Simulation summary

[SOGGA11] Mo₂AlC (R3̄m): average volume per atom = 13.6 A^3/atom
[r²SCAN+D3(BJ)] InAl₃Ga₂N₆ (Cm): calculated band-gap energy = 2.99 eV
[r²SCAN] Zn2SnSiSbP3 (P1) (remark: doubtful): εs = 13.6
[PBEsol+SOC] MnFeAuC (P2/m): net magnetization = 1.07 μ_B/atom
[r²SCAN] SrZn₂F₆ (C2/m), biaxial ε∥ = -1.2%, (001) plane: lowest optical phonon frequency at Γ (imaginary shown as negative) = 76.48 1/cm, mean electronic dielectric constant ε∞ = 2.158, zero-frequency electronic refractive index (directional average) = 1.469
[HSE06] W₃Ta (R3̄m): average volume per atom = 16.2 A^3/atom
[PBEsol] Co3Si (Pm-3m), +1.5% biaxial strain in the (111) plane: density of states within about 0.2 eV of the Fermi energy = 1.422 states/eV per atom, mean carrier speed at the Fermi energy = 1.858 10⁵ m/s, spin polarization around the Fermi energy = -36.58 %, highest spin magnetic moment among all atomic sites = 0.424 μB, E(ε) − E(0) = 7.734 meV per atom, mean in-plane stress σ∥ (positive = tensile) = 7.697 GPa
[PBEsol] Mg₂SnSiN₄ (I4̄2m), -4.5% [100] uniaxial strain, lateral dimensions fixed: εs = 9.1